First-principles data

trigonal Ce2O2Se (P-3m1) by DFT (r2SCAN) (remark: doubtful: the cell isn't fully relaxed) => enthalpy of formation -3.36 eV atom⁻¹
monoclinic Sn5Te (C2/m) by r²SCAN+SOC (remark: doubtful: it includes the strain energy of another functional's geometry) => enthalpy of formation 0.20 eV atom⁻¹
orthorhombic VWIrNi (Pmmm) by MS0 => enthalpy of formation -0.32 eV atom⁻¹
BaBi (P-6m2) by DFT-PBEsol => enthalpy of formation -0.88 eV atom⁻¹
trigonal Zr3SSe5 (P31m) by rev-vdW-DF2 => enthalpy of formation -1.47 eV atom⁻¹
trigonal ordered Sn0.5Ge0.5S0.5Se1.5 (P3m1) by DFT (LDA) (remark: doubtful: it includes the strain energy of another functional's geometry) => enthalpy of formation -0.25 eV atom⁻¹
orthorhombic La2Ir (Pnnm) by MACE-MPA-0 (machine-learned potential) => enthalpy of formation -0.63 eV atom⁻¹
hexagonal CaScS2 (P63/mmc) by DFT-PBEsol => enthalpy of formation -2.05 eV atom⁻¹
tetragonal AgGaS2 by MS-B86bl (remark: doubtful: it includes the strain energy of another functional's geometry) => enthalpy of formation -0.43 eV atom⁻¹; vs observed: formation enthalpy -302.8 kJ/mol, or -0.7846 eV/atom (298 K, EMF)
HfTi2In (P4/mmm) by PET-MAD-S 1.6 (machine-learned potential) => enthalpy of formation -0.16 eV atom⁻¹
Cd4SO3 (P63mc) by WC => enthalpy of formation -0.95 eV atom⁻¹
rhombohedral YInS2 (R-3m) by WC => enthalpy of formation -1.45 eV atom⁻¹
orthorhombic TaVC2 (Pmmn) by rSCAN (remark: doubtful: it includes the strain energy of another functional's geometry) => enthalpy of formation -0.64 eV atom⁻¹
tetragonal Mg6AgGa (I4/mmm) by hybrid DFT (HSE06) (remark: doubtful: it includes the strain energy of another functional's geometry) => enthalpy of formation -0.07 eV atom⁻¹
cubic Zr4AlN3 (Pm-3m) by hybrid DFT (HSE06) => enthalpy of formation -0.90 eV atom⁻¹
tetragonal CuTl2PSe2 (I-4m2) by r²SCAN+D3(BJ)-ATM => enthalpy of formation -0.13 eV atom⁻¹